DFT results

Sn5Ge2Pb3 (R3m); DFT-r2SCAN; volume: 34.8 Å³/atom